Simulation summary

crystal  space group  theory  theoretical band gap [eV]
NbMoW2  No. 44  r2SCAN+SOC  0.00